Computed values

| Compound | System | Functional | Remark | s contribution to the local spin moment in the PAW sphere [electrons] | Spin-up minus spin-down p occupancy of the atom's PAW sphere [electrons] |
|---|---|---|---|---|---|
| a-InGaZnO4 model prepared by cooling at 3 K/ps | O atom (neighbours Ga at 1.81 Å (which has 3 O), In at 2.15 Å (6 O), In at 2.23 Å (5 O); 2.15 Å from the defect) at an O vacancy (charge +1; the missing O was bonded to 2 In, 1 Ga and 1 Zn; nearest metals Ga at 1.5 Å, Zn at 2.0 Å, In at 2.1 Å, In at 2.6 Å and Zn at 3.3 Å) | HSE06 on r2SCAN geometries | a learned potential made the glass; this form is never the stable one in HSE06 | 0.007 | 0.111 |